Simulation summary

PBEsol + SOC gives Sc1 Sn2 [I41/amd] a TCR at 300 K of 0.35 % per K, a ρ(77 K) of 5.1 μΩ-cm, a resistivity of a 8 nm nanowire along the most favorable of the three axes at 300 K of 38 μΩ-cm, a current-weighted electron mean free path at 300 K of 6.7 nm, a Drude momentum relaxation time at 300 K of 9.9 fs and an electronic thermal conductivity κe at 300 K estimated using the Wiedemann-Franz law of 25 W/mK.
r²SCAN gives Mg2 Pd5 Y1 [I4/mmm] a TCR at 300 K of 0.36 % per K, a ρ(77 K) of 1.6 μΩ-cm, a resistivity of a 8 nm nanowire along the most favorable of the three axes at 300 K of 19 μΩ-cm, a current-weighted electron mean free path at 300 K of 21 nm, a Drude momentum relaxation time at 300 K of 28 fs and an electronic thermal conductivity κe at 300 K estimated using the Wiedemann-Franz law of 83 W/mK.
r²SCAN predicts that Ni2HfSb [P63/mmc] has a TCR at 300 K of 0.35 % per K, a ρ(77 K) of 8.3 μΩ-cm, a resistivity of a 8 nm nanowire along the most favorable of the three axes at 300 K of 52 μΩ-cm, a current-weighted electron mean free path at 300 K of 4.4 nm, a Drude momentum relaxation time at 300 K of 9.0 fs and an electronic thermal conductivity κe at 300 K estimated using the Wiedemann-Franz law of 15 W/mK.
r²SCAN gives Ag2 Sr3 [R-3] a TCR at 300 K of 0.34 % per K, a ρ(77 K) of 9.5 μΩ-cm, a resistivity of a 8 nm nanowire along the most favorable of the three axes at 300 K of 54 μΩ-cm, a current-weighted electron mean free path at 300 K of 7.8 nm, a Drude momentum relaxation time at 300 K of 19 fs and an electronic thermal conductivity κe at 300 K estimated using the Wiedemann-Franz law of 18 W/mK.
r²SCAN predicts that Ge1 Si3 Ti2 [C2221] has a TCR at 300 K of 0.41 % per K, a ρ(77 K) of 1.0 μΩ-cm, a resistivity of a 8 nm nanowire along the most favorable of the three axes at 300 K of 24 μΩ-cm, a current-weighted electron mean free path at 300 K of 11 nm, a Drude momentum relaxation time at 300 K of 14 fs and an electronic thermal conductivity κe at 300 K estimated using the Wiedemann-Franz law of 58 W/mK.
r²SCAN predicts that As1 Ge1 Sc2 [Cmcm] has a TCR at 300 K of 0.37 % per K, a ρ(77 K) of 4.6 μΩ-cm, a resistivity of a 8 nm nanowire along the most favorable of the three axes at 300 K of 38 μΩ-cm, a current-weighted electron mean free path at 300 K of 9.7 nm, a Drude momentum relaxation time at 300 K of 17 fs and an electronic thermal conductivity κe at 300 K estimated using the Wiedemann-Franz law of 21 W/mK.
PBEsol + SOC predicts that TaSi2 (tantalum disilicide) [I4/mmm] has a TCR at 300 K of 0.40 % per K, a ρ(77 K) of 1.0 μΩ-cm, a resistivity of a 8 nm nanowire along the most favorable of the three axes at 300 K of 27 μΩ-cm, a current-weighted electron mean free path at 300 K of 14 nm, a Drude momentum relaxation time at 300 K of 16 fs and an electronic thermal conductivity κe at 300 K estimated using the Wiedemann-Franz law of 73 W/mK.
r²SCAN gives Al5 Nb1 Ru6 [Immm] a TCR at 300 K of 0.38 % per K, a ρ(77 K) of 2.3 μΩ-cm, a resistivity of a 8 nm nanowire along the most favorable of the three axes at 300 K of 25 μΩ-cm, a current-weighted electron mean free path at 300 K of 7.4 nm, a Drude momentum relaxation time at 300 K of 15 fs and an electronic thermal conductivity κe at 300 K estimated using the Wiedemann-Franz law of 38 W/mK.
PBEsol + SOC predicts that Au5 K1 [P6/mmm] has a TCR at 300 K of 0.34 % per K, a ρ(77 K) of 2.4 μΩ-cm, a resistivity of a 8 nm nanowire along the most favorable of the three axes at 300 K of 21 μΩ-cm, a current-weighted electron mean free path at 300 K of 19 nm, a Drude momentum relaxation time at 300 K of 18 fs and an electronic thermal conductivity κe at 300 K estimated using the Wiedemann-Franz law of 69 W/mK.
r²SCAN gives Sr2Pd3Ag [R-3m] a TCR at 300 K of 0.35 % per K, a ρ(77 K) of 2.6 μΩ-cm, a resistivity of a 8 nm nanowire along the most favorable of the three axes at 300 K of 27 μΩ-cm, a current-weighted electron mean free path at 300 K of 16 nm, a Drude momentum relaxation time at 300 K of 25 fs and an electronic thermal conductivity κe at 300 K estimated using the Wiedemann-Franz law of 58 W/mK.
r²SCAN gives Pd1 S4 Ti2 [C2/m] a TCR at 300 K of 0.38 % per K, a ρ(77 K) of 12 μΩ-cm, a resistivity of a 8 nm nanowire along the most favorable of the three axes at 300 K of 130 μΩ-cm, a current-weighted electron mean free path at 300 K of 6.3 nm, a Drude momentum relaxation time at 300 K of 15 fs and an electronic thermal conductivity κe at 300 K estimated using the Wiedemann-Franz law of 8.8 W/mK.
r²SCAN predicts that Mo6 V1 W1 [P4/mmm] has a TCR at 300 K of 0.39 % per K, a ρ(77 K) of 0.64 μΩ-cm, a resistivity of a 8 nm nanowire along the most favorable of the three axes at 300 K of 17 μΩ-cm, a current-weighted electron mean free path at 300 K of 14 nm, a Drude momentum relaxation time at 300 K of 15 fs and an electronic thermal conductivity κe at 300 K estimated using the Wiedemann-Franz law of 110 W/mK.
r²SCAN gives TiNb3Ga2C2 [P3m1] a TCR at 300 K of 0.40 % per K, a ρ(77 K) of 3.8 μΩ-cm, a resistivity of a 8 nm nanowire along the most favorable of the three axes at 300 K of 38 μΩ-cm, a current-weighted electron mean free path at 300 K of 6.4 nm, a Drude momentum relaxation time at 300 K of 13 fs and an electronic thermal conductivity κe at 300 K estimated using the Wiedemann-Franz law of 23 W/mK.
r²SCAN gives Dy1 Zn5 [P6/mmm] a TCR at 300 K of 0.35 % per K, a ρ(77 K) of 3.5 μΩ-cm, a resistivity of a 8 nm nanowire along the most favorable of the three axes at 300 K of 22 μΩ-cm, a current-weighted electron mean free path at 300 K of 8.7 nm, a Drude momentum relaxation time at 300 K of 9.8 fs and an electronic thermal conductivity κe at 300 K estimated using the Wiedemann-Franz law of 42 W/mK.
r²SCAN predicts that Zr3In [Pm-3m] has a TCR at 300 K of 0.35 % per K, a ρ(77 K) of 6.1 μΩ-cm, a resistivity of a 8 nm nanowire along the most favorable of the three axes at 300 K of 54 μΩ-cm, a current-weighted electron mean free path at 300 K of 4.6 nm, a Drude momentum relaxation time at 300 K of 9.9 fs and an electronic thermal conductivity κe at 300 K estimated using the Wiedemann-Franz law of 21 W/mK.
r²SCAN gives beta′-AgZn [Pm-3m] a TCR at 300 K of 0.34 % per K, a ρ(77 K) of 1.1 μΩ-cm, a resistivity of a 8 nm nanowire along the most favorable of the three axes at 300 K of 14 μΩ-cm, a current-weighted electron mean free path at 300 K of 16 nm, a Drude momentum relaxation time at 300 K of 9.7 fs and an electronic thermal conductivity κe at 300 K estimated using the Wiedemann-Franz law of 140 W/mK.